First-principles data

Compound & Space group & Functional & Formation energy per atom [eV per atom] & experiment \\
\hline
Al1 Ge2 Se6 & C222 & r2SCAN+rVV10 & -0.41 & - \\
In2SiSe4 & I222 & r2SCAN+rVV10 & -0.53 & - \\
MnFeAu2 & I4/mmm & r²SCAN & -0.07 & - \\
NbN & P-62m & r²SCAN & -1.34 & NbN (phase not stated): formation enthalpy -1.22 eV/atom (298 K) \\
CdPd2Te6 & C2/m & r2SCAN+rVV10 & -0.29 & - \\
Ir1 La2 & R-3m & r²SCAN & -0.69 & - \\
Ag1 B1 Pt2 & P6$_{3}$/mmc & r²SCAN & -0.15 & - \\
Mn1 Si15 Ta48 & P1 & r²SCAN & -0.44 & - \\
Sc9Ti3N13 & R3 & r²SCAN & -2.01 & - \\
MgAlIO6 & P42nm & r²SCAN & -1.77 & - \\
S1 Te4 Y4 & I4/m & r²SCAN & -1.76 & - \\
Ni2 Sc1 Y1 & Amm2 & r²SCAN & -0.38 & - \\